{"formula": "NaIn(CO3)2", "sg": "R-3, No. 148", "xc": "r²SCAN", "static dielectric constant": 7}
{"formula": "CaHgO2", "sg": "R-3m, No. 166", "xc": "r2SCANh", "static dielectric constant": 7}
{"formula": "RaCaF4", "sg": "Cmc21, No. 36", "xc": "r2SCAN+rVV10", "static dielectric constant": 10}
{"formula": "CrP2O7", "sg": "P21", "xc": "r2SCAN+U, with HSE06's ε∞", "static dielectric constant": 10}
{"formula": "CdAlSbTe", "sg": "R3m", "xc": "HSE06", "static dielectric constant": 11}
{"formula": "Al2Ge2O7", "sg": "C2/c, No. 15", "xc": "r2SCAN0", "static dielectric constant": 7}
{"formula": "lithium orthotantalate", "sg": "P2/c, No. 13", "xc": "r2SCANh", "static dielectric constant": 17}
{"formula": "Sr2Nb2O7", "sg": "Cmc21", "xc": "HSE06", "static dielectric constant": 55, "measured": "static permittivity 42 (at 100 kHz)"}
{"formula": "monoclinic aluminium niobate", "xc": "r2SCANh", "static dielectric constant": 12, "measured": "static permittivity 12 (ceramic, at microwave frequency)"}
{"formula": "vanadium(III) oxide", "sg": "C2/c, No. 15", "xc": "r2SCAN+U, with HSE06's ε∞", "static dielectric constant": 14}
{"formula": "NaCaTiTaO6", "sg": "Pc", "xc": "r2SCANh", "static dielectric constant": 146}
{"formula": "ordered ZnSn0.5Si0.5As2", "sg": "I-4, No. 82", "xc": "r2SCANh", "static dielectric constant": 13}